Simulation summary

When amorphous Si18Se74Te8 is calculated with r2SCAN+rVV10 (remark: a learned potential made the glass), the density ρ is 3.943 g/cm^3, the modulus of elasticity is 13.019 GPa, the ⟨CN⟩ is 2.373, the mean nearest-neighbour bond distance is 2.350 Å and the formation energy E_f is -0.179 eV per atom. We ran r2SCAN+rVV10 on a-Ta17.8Lu11.5Al3.6O67.1 (remark: a learned potential made the glass) and found that its density ρ is 8.134 g/cm^3, its modulus of elasticity is 116.204 GPa, its ⟨CN_cation⟩ is 5.970, its mean nearest-neighbour bond distance is 2.073 Å and its formation energy E_f is -3.310 eV per atom. When a-Si30.1Mg8O49.6N12.4 is calculated with a learned potential, the density ρ is 2.551 g/cm^3, the atomic number density is 76.633 atoms/nm³ and the ⟨CN_cation⟩ is 4.136. We ran r2SCAN+rVV10 on a-Hf17.7Ta13.4O68.9 (remark: a learned potential made the glass) and found that its density ρ is 8.440 g/cm^3, its modulus of elasticity is 117.780 GPa, its ⟨CN_cation⟩ is 6.032, its mean nearest-neighbour bond distance is 2.049 Å and its formation energy E_f is -3.391 eV per atom. When a-Si21.9Zr7.4Ca4.2Zn1.8O64.7 is calculated with r2SCAN+rVV10 (remark: a learned potential made the glass), the density ρ is 3.265 g/cm^3, the modulus of elasticity is 76.699 GPa, the ⟨CN_cation⟩ is 4.662, the mean nearest-neighbour bond distance is 1.888 Å and the formation energy E_f is -3.114 eV per atom. We ran r2SCAN+rVV10 on a-Hf16.2W8.5Ge3.7Ti2.1O69.5 (remark: a learned potential made the glass; the cells have voids) and found that its density ρ is 6.94 g/cm^3. When a-Si19.8Y14.4B1.8O64 is calculated with r2SCAN+rVV10 (remark: a learned potential made the glass), the density ρ is 3.54 g/cm^3. We ran a learned potential on a-Si22.8Al11.6Ti1.8O58N5.7 and found that its density ρ is 2.461 g/cm^3, its atomic number density is 72.319 atoms/nm³ and its ⟨CN_cation⟩ is 4.089.